Calculated properties

- rhombohedral Ag1 O6 Sb1 Sr3 (No. 167): DFT-r2SCAN K/μ 2.06, longitudinal wave velocity 5.31 km/s, shear-wave speed c$_{s}$ 2.89 km/s, average speed of sound 3.22 km/s, T$_{D}$ 390 K, minimum phonon thermal conductivity 1.0 W/m-K
- tetragonal Fe1 Mg1 Pt6 (No. 123): DFT-r2SCAN (remark: metallic, and in good metals electrons carry most of the heat) K/μ 2.50, longitudinal wave velocity 4.45 km/s, shear-wave speed c$_{s}$ 2.27 km/s, average speed of sound 2.55 km/s, T$_{D}$ 308 K, minimum phonon thermal conductivity 0.83 W/m-K
- tetragonal Mg6 Mn1 Ni1 O8 (No. 123): r2SCAN+U K/μ 1.43, longitudinal wave velocity 8.80 km/s, shear-wave speed c$_{s}$ 5.30 km/s, average speed of sound 5.86 km/s, T$_{D}$ 823 K, minimum phonon thermal conductivity 2.4 W/m-K
- tetragonal ordered GaSb$_{0.5}$P$_{0.5}$ (No. 115): r2SCAN+rVV10 K/μ 1.59, longitudinal wave velocity 5.02 km/s, shear-wave speed c$_{s}$ 2.93 km/s, average speed of sound 3.25 km/s, T$_{D}$ 336 K, minimum phonon thermal conductivity 0.73 W/m-K
- BaSrAuSb (F-43m): r2SCAN+rVV10 K/μ 1.92, longitudinal wave velocity 3.10 km/s, shear-wave speed c$_{s}$ 1.72 km/s, average speed of sound 1.91 km/s, T$_{D}$ 179 K, minimum phonon thermal conductivity 0.36 W/m-K
- monoclinic P1 S2 Sn1 Y4 (No. 10): DFT-r2SCAN (remark: metallic, and in good metals electrons carry most of the heat) K/μ 1.56, longitudinal wave velocity 5.40 km/s, shear-wave speed c$_{s}$ 3.17 km/s, average speed of sound 3.52 km/s, T$_{D}$ 363 K, minimum phonon thermal conductivity 0.79 W/m-K
- Ca5Zn6 (Cmmm): DFT-r2SCAN (remark: metallic, and in good metals electrons carry most of the heat) K/μ 2.45, longitudinal wave velocity 3.96 km/s, shear-wave speed c$_{s}$ 2.03 km/s, average speed of sound 2.28 km/s, T$_{D}$ 232 K, minimum phonon thermal conductivity 0.52 W/m-K
- Mg6Pd5Zn (Immm): DFT-r2SCAN (remark: metallic, and in good metals electrons carry most of the heat) K/μ 2.85, longitudinal wave velocity 4.64 km/s, shear-wave speed c$_{s}$ 2.27 km/s, average speed of sound 2.55 km/s, T$_{D}$ 302 K, minimum phonon thermal conductivity 0.81 W/m-K
- cubic Ga1 O6 Sb1 Sr2 (No. 225): DFT-r2SCAN K/μ 1.64, longitudinal wave velocity 7.03 km/s, shear-wave speed c$_{s}$ 4.08 km/s, average speed of sound 4.52 km/s, T$_{D}$ 585 K, minimum phonon thermal conductivity 1.6 W/m-K
- tetragonal Fe1 Ga5 Y1 (No. 123): DFT-r2SCAN (remark: metallic, and in good metals electrons carry most of the heat) K/μ 1.47, longitudinal wave velocity 4.89 km/s, shear-wave speed c$_{s}$ 2.92 km/s, average speed of sound 3.23 km/s, T$_{D}$ 371 K, minimum phonon thermal conductivity 0.89 W/m-K
- orthorhombic Al2 Ga1 Ni5 (No. 65): DFT-r2SCAN (remark: metallic, and in good metals electrons carry most of the heat) K/μ 2.26, longitudinal wave velocity 6.28 km/s, shear-wave speed c$_{s}$ 3.31 km/s, average speed of sound 3.70 km/s, T$_{D}$ 490 K, minimum phonon thermal conductivity 1.4 W/m-K
- orthorhombic Pd1 Te1 Y2 (No. 63): r2SCAN+rVV10 (remark: metallic, and in good metals electrons carry most of the heat) K/μ 2.30, longitudinal wave velocity 4.17 km/s, shear-wave speed c$_{s}$ 2.19 km/s, average speed of sound 2.45 km/s, T$_{D}$ 247 K, minimum phonon thermal conductivity 0.55 W/m-K
- monoclinic In1 S3 Sc6 (No. 11): DFT-r2SCAN (remark: metallic, and in good metals electrons carry most of the heat) K/μ 2.24, longitudinal wave velocity 5.61 km/s, shear-wave speed c$_{s}$ 2.97 km/s, average speed of sound 3.32 km/s, T$_{D}$ 360 K, minimum phonon thermal conductivity 0.85 W/m-K
- Mg4Rh2In3 (C2/m): DFT-r2SCAN (remark: metallic, and in good metals electrons carry most of the heat) K/μ 2.14, longitudinal wave velocity 4.30 km/s, shear-wave speed c$_{s}$ 2.31 km/s, average speed of sound 2.58 km/s, T$_{D}$ 285 K, minimum phonon thermal conductivity 0.68 W/m-K
- tetragonal As1 Ni12 Sn3 (No. 123): DFT-r2SCAN (remark: metallic, and in good metals electrons carry most of the heat) K/μ 2.24, longitudinal wave velocity 5.62 km/s, shear-wave speed c$_{s}$ 2.97 km/s, average speed of sound 3.32 km/s, T$_{D}$ 430 K, minimum phonon thermal conductivity 1.2 W/m-K
- monoclinic B1 K3 P2 (No. 15): r2SCAN+rVV10 K/μ 2.28, longitudinal wave velocity 4.33 km/s, shear-wave speed c$_{s}$ 2.28 km/s, average speed of sound 2.55 km/s, T$_{D}$ 249 K, minimum phonon thermal conductivity 0.53 W/m-K